First-principles data

compound & symmetry & case & measured & functional & remark & result \\
\hline
Fe5Hf & #216 & neutral interstitial C atom, 24-atom supercell & - & N12 & - & mean density of states in a window of roughly ±0.4 eV centred on EF 1.042 states/eV per atom; spin polarisation in the vicinity of the Fermi level -28.98 %; M_tot per cell 38.8 μB; maximum spin magnetic moment on a single atom 2.719 μB \\
Ta2NbW5 & Pmm2 & neutral W vacancy (site 2 of 3), 32-atom cell, from the pure elements & - & DFT (PBEsol) & - & defect formation energy 3.9 eV \\
L12-ordered Au3Cu & - & Au-site W, site fraction 1/24 & - & r2SCAN meta-GGA & - & substitution energy 2.4 eV \\
Pt8Cu & I4/mmm & neutral Cu-on-Pt antisite (next to 2 Cu and 10 Pt), 27-atom cell, Pt-rich & - & SG4 & doubtful: it includes the strain energy of another functional's geometry & defect formation energy 0.2 eV \\
(010)-oriented BPd2 surface & #58 & 5.1 Å thick layer & - & HSEsol & - & WF 4.8 eV \\
(110)-oriented Mo2NbV surface & #225 & 4.4 Å thick layer & - & HSE06 hybrid DFT & - & mean density of states in a window of roughly ±0.2 eV centred on EF 0.806 states/eV per atom \\
beta-BiNbO4 & - & Nb-site Gd (site 2 of 2), site fraction 1/4 & - & PBEsol+SOC & - & M_tot per cell 6.954 μB; maximum spin magnetic moment on a single atom 6.733 μB; magnitude of the largest atomic orbital magnetic moment 0.014 μB \\
Pd5Ni & P4/mmm & (110) surface, 3.8 Å film & - & DFT (PBEsol) & doubtful & mean density of states in a window of roughly ±0.2 eV centred on EF 1.784 states/eV per atom; spin polarisation in the vicinity of the Fermi level -33.26 % \\
InNbZr2 & - & (110)-cut slab, roughly 12 Å in thickness, outermost In sites occupied by Sn & - & HSE06 hybrid DFT & - & WF 4.4 eV \\
AgPt2Sc & #139 & - & - & r2SCAN+rVV10 & - & mean density of states in a window of roughly ±0.4 eV centred on EF 0.330 states/eV per atom \\
B2 MnNi & - & - & - & HISS & - & mean density of states in a window of roughly ±0.4 eV centred on EF 0.121 states/eV per atom; spin polarisation in the vicinity of the Fermi level 99.71 %; maximum spin magnetic moment on a single atom 4.144 μB \\
CsNbCl6 & R-3m & Sn substituting for Nb, 1 in 4 & - & r2SCAN meta-GGA & - & unit-cell parameter a 6.924 angstrom; lattice parameter c 18.89 angstrom; average distance from the dopant site to its 6 nearest neighbors 2.439 angstrom; volumetric strain based on volume per atom 0.121 % \\
Lu4O12Zr3 & #2 & neutral Zr antisite on the Lu site (site 1 of 2), 38-atom supercell, elemental reference states & - & r2SCAN meta-GGA & - & defect formation energy 2.1 eV \\
HIOPb & #12 & neutral interstitial F atom, 32-atom supercell & - & HSE06 hybrid DFT & doubtful: the cell, or its vacuum, may be too small for this result & calculated widest band gap in the vicinity of the Fermi level 1.637 eV \\
In2AlAs3 & C2 & (100) surface, 6.3 Å film & - & r2SCAN+D3(BJ) & - & electron affinity (EA) 4.6 eV \\
Pt6Ni5Si & Cmmm & - & - & r2SCAN meta-GGA & - & ΔEf -0.2 eV per atom \\
Al7F2Ga7O12 & #2 & middle impurity pair & - & r2SCAN meta-GGA & - & mean density of states in a window of roughly ±0.4 eV centred on EF 0.091 states/eV per atom \\
Zr3AlC2 MAX phase & P63/mmc & Ge substituting for C, 25% Ge & - & HSE06 hybrid DFT & - & mean density of states in a window of roughly ±0.4 eV centred on EF 0.318 states/eV per atom \\
Au2Al & I41/amd & (001) surface, 5.7 Å film & bulk Au2Al (phase not stated): band gap 0 eV (metallic, no gap) & DFT-LDA & - & calculated bandgap 0.0 eV \\
Na2BaSiSe4 & I-42m & - & - & HSE12s & - & electron band mass 0.42 m_0 \\
Sc4TiN4 & I4/m & - & - & DFT (PBEsol) & - & single-crystal elastic constant C33 360.2 GPa; single-crystal elastic constant C44 119.4 GPa; Poisson's ratio from the Hill-averaged bulk and shear moduli 0.210; longitudinal acoustic velocity (polycrystalline average) 8.977 km/s; speed of sound (shear waves, polycrystal) 5.436 km/s; elastic Debye temperature θD 780.7 K \\
Cu8Ni4Sr & #139 & - & - & DFT (PBEsol) & - & mean density of states in a window of roughly ±0.4 eV centred on EF 0.633 states/eV per atom; G_VRH 55.81 GPa; E_VRH 147.1 GPa; single-crystal elastic constant C11 246.0 GPa; single-crystal elastic constant C12 49.84 GPa; single-crystal elastic constant C13 91.90 GPa \\
(001)-oriented S2Y surface & #14 & 7.7 Å thick layer & - & TM & - & calculated bandgap 2.1 eV \\
Ti4FeNi & - & (110) film, about 8 Å thick & - & r2SCAN meta-GGA & - & mean density of states in a window of roughly ±0.2 eV centred on EF 1.063 states/eV per atom \\